Calculated properties

| compound | space group | case | functional | wire-grid extinction ratio at 365 nm [dB] | wire-grid transmittance at 365 nm [%] |
|---|---|---|---|---|---|
| Ru₅Zn₂Te₁₂ | Pmn2₁ | gap: HSE06, wavelength: 365, period: 100, width: 30, height: 100 | Meep, on r2SCAN+rVV10 with the gap of HSE06 | 36.2 | 70 |
| W₂TaN | P4/nmm | - | Meep, on r2SCAN | 34.8 | 64 |
| Th₄Al₅ZnLa₃CaSi₆O₁₀ | R3m | - | Meep, on r2SCAN | 30.2 | 65 |
| Al₂Mn₃Si₄ | I4/mmm | - | Meep, on r2SCAN+rVV10 | 45.5 | 53 |